DFT results

Crystal & Case & Method & Remark & Activation barrier [eV] \\
\hline
amorphous SiO$_2$ with an areal OH density of 4.1 groups/nm² & reaction O-SiH(NMe2)2* → O-SiH(NMeCH2)* + HNMe2 (hydrogen transfer between ligands; following O-H* + SiH(NMe2)3 → O-SiH(NMe2)2* + HNMe2; the grafted Si is bonded to one O of the surface), 1.45 nm² cell & rev-vdW-DF2//r²SCAN+rVV10 & not checked against measurements; one patch of a glass that a learned potential made & 2.43 \\